Simulation summary

formula	symmetry	theory	magnetic moment [μB/atom]
Zn2PuLaSb2O2	P4mm	r²SCAN	0.0
NpAc3O7	Cmcm	r2SCAN+U	0.2
Mo2GdNaO8	I-4	r²SCAN	0.6
Ti2Fe2Ir2GaAl	P-4m2	r²SCAN	0.0
KNpO2(CO3)	P63/mmc	r²SCAN	0.0
Ni14SiP	P4/mmm	r²SCAN	0.5
C11H23FeN2SSi2	P-1	r2SCAN+rVV10	0.0
V2Ni	P42/mnm	r²SCAN	0.1
LaY2Fe9	R-3m	r²SCAN	1.6
Os2FeBa4O12	R-3m	r²SCAN	0.1
NpCrTl2O8	Cmmm	r²SCAN	0.0
Ru3BaO12	R3c	r²SCAN	0.1
UNF	P4/nmm	r²SCAN	0.0
GaCrV	P3m1	r²SCAN	0.0
CaMo2O10P2	C2/c	r2SCAN+U	0.0
Tl2NiRh3F12	R-3m	r2SCAN+U	0.1